Calculated properties

compound & system & functional & remark & result \\
\hline
otherwise H-covered Si(110) & band of the bend of SiH bonded to three Si (4 modes per cell) at the reacting site after the step SiH3Cl(g) → SiH3* + Cl* (at two bonded surface atoms (bare Si and bare Si)), 1.3 nm² cell & DFT (PBEsol) & not checked against measurements; the product may have lower forms & infrared intensity (per cell, field normal to the surface) 1.6 km/mol \\
OH-terminated amorphous HfO$_{2}$ (6.7 OH nm⁻²) & band of the O-H stretch of weakly hydrogen-bonded OH bonded to two Hf (one mode per cell) at the reacting site after the step O-H* + O-HfCl3* → (O)2HfCl2* + HCl (earlier: HfCl4 binds at O-H and loses Cl as HCl), 1.2 nm² cell & r2SCAN+rVV10 & not checked against measurements; one small patch, and a learned potential made the glass; the product may have lower forms & infrared intensity (per cell, field normal to the surface) 76 km/mol \\
α-cristobalite SiO$_{2}$(101) with a single-silanol density of 4.9 nm⁻² & band of the O-H stretch of weakly hydrogen-bonded OH bonded to Si (the higher in wavenumber of 2 such; one mode per cell) at the reacting site after the step O-SiMe3* + ZnEt2 → O-ZnEt* + SiMe3Et (earlier: SiMe3(NMe2) binds at O-H and loses NMe2 as HNMe2), 1.6 nm² cell & DFT (PBEsol) & not checked against measurements; the product may have lower forms; rough, from few k-points & infrared intensity (per cell, summed over both in-plane directions) 360 km/mol \\
OH-terminated amorphous InGaZnO$_{4}$ (6.9 OH nm⁻²) & band of the bend of OH bonded to two Zn (mixed with the bend of OH bonded to Ga and In; the lower in wavenumber of 2 such; one mode per cell) at the reacting site before the step O-H* + O-AlMe2* → (O)2AlMe* + CH4 (earlier: AlMe3 monomer binds at O-H and loses Me as CH4), 1.2 nm² cell & rev-vdW-DF2 & not checked against measurements; one small patch, and a learned potential made the glass & infrared intensity (per cell, field normal to the surface) 0.0 km/mol \\
Ru(0001), with a quarter layer of O in hcp hollows (2×2) & band of the symmetric Ti-N stretch of N bonded to two C and Ti (one mode per cell) at the reacting site after the step Ti(NMe2)4 → Ti(NMe2)3* + NMe2*, 1.0 nm² cell & r2SCAN+rVV10 & not checked against measurements; the product may have lower forms & infrared intensity (per cell, field normal to the surface) 8.8 km/mol \\
bare Au(111) & band of the rock of CH3 bonded to Si (the highest in wavenumber of 3 such; 3 modes per cell) at the reacting site after the step SiMe3(NMe2) → SiMe3* + NMe2*, 1.2 nm² cell & r2SCAN+rVV10 & not checked against measurements; the real surface's full reconstruction is left out; the product may have lower forms & infrared intensity (per cell, field normal to the surface) 75 km/mol \\
(0001) surface of β-Si$_{3}$N$_{4}$ bearing 6.0 NH$_{2}$ and 6.0 NH per square nanometer & band of the antisymmetric Si-O stretch of O bonded to C and Si (one mode per cell) at the reacting site after the step N-H* + SiPh(OMe)3 → N-SiPh(OMe)2* + MeOH, 1.5 nm² cell & rev-vdW-DF2 & not checked against measurements; the product may have lower forms & infrared intensity (per cell, field normal to the surface) 12 km/mol \\
hydroxylated α-Al2O3(0001), with 15.3 bridging OH per nm² & band of the O-H stretch of OH bonded to two Al (mixed with the O-H stretch of weakly hydrogen-bonded OH bonded to two Al; one mode per cell) at the reacting site before the step O-H* + (O)2MoF4* → (O)3MoF3* + HF (earlier: MoF6 binds at O-H and loses F as HF, then the grafted group loses F as HF to another O-H), 1.4 nm² cell & DFT (PBEsol) & not checked against measurements & infrared intensity (per cell, field normal to the surface) 5.7 km/mol \\
GaN(10-10) passivated with one NH$_{2}$ group on every outermost Ga and one H atom on every outermost N & band of the bend of NH bonded to three Ga (2 modes per cell) at the reacting site after the step N-H* + SiMe3(NMe2) → N-SiMe3* + HNMe2, 1.0 nm² cell & rev-vdW-DF2 & not checked against measurements; the product may have lower forms & infrared intensity (per cell, field normal to the surface) 2.7 km/mol \\
Mo(110) (clean) & band of the symmetric Mo-C stretch of CH3 bonded to three Mo (one mode per cell) at the reacting site after the step AlMe2(OiPr) → AlMe(OiPr)* + Me*, 1.1 nm² cell & rev-vdW-DF2 & not checked against measurements; the product may have lower forms & infrared intensity (per cell, field normal to the surface) 0.2 km/mol \\
fluorinated wurtzite ZnO(10-10), with 11.9 F per nm² & band of the antisymmetric Zn-F stretch of F bonded to two Zn (mixed with the antisymmetric Zn-O stretch of O bonded to four Zn; antisymmetric Zn-F stretch of F bonded to three Zn; 9 modes per cell), 1.3 nm² cell & DFT (PBEsol) & not checked against measurements & infrared intensity (per cell, field normal to the surface) 12 km/mol \\
Rh(111) (clean) & band of the symmetric Rh-C stretch of CH3 bonded to two Rh (one mode per cell) at the reacting site before the step Me* + H* → CH4 (earlier: CH4 dissociates at a bond to H), 1.0 nm² cell & r2SCAN+rVV10 & not checked against measurements & infrared intensity (per cell, field normal to the surface) 0.4 km/mol \\
clean hexagonal La$_{2}$O$_{3}$(0001) & band of the rock of CH3 bonded to N (mixed with the antisymmetric N-C stretch of CH3 bonded to N; the 3rd highest in wavenumber of 4 such; one mode per cell) at the reacting site after the step SiMe3(NMe2) → SiMe3* + NMe2*, 1.2 nm² cell & r2SCAN+rVV10 & not checked against measurements; the product may have lower forms & infrared intensity (per cell, field normal to the surface) 0.1 km/mol \\
clean Ge(001)-2×1 & band of the antisymmetric Si-H stretch of SiH2 bonded to Ge and Si (one mode per cell) at the reacting site after the step Si2H6(g) → Si2H5* + H* (at neighbouring atoms of two dimers in one row (bare Ge and bare Ge)), 2.6 nm² cell & r2SCAN+rVV10 & not checked against measurements; the product may have lower forms & infrared intensity (per cell, field normal to the surface) 0.1 km/mol \\